With DFT (PBEsol), we obtain for monoclinic PbCd3Se4 (space group Cm) a static dielectric constant κ of 16.